BEEF-vdW gives Zn4Pb3Te7 (space group Cm) (remark: doubtful: it includes the strain energy of another functional's geometry) a ΔEf of -0.33 eV atom⁻¹. MS2 gives CdSiH6 (space group R-3) a ΔEf of 0.17 eV atom⁻¹.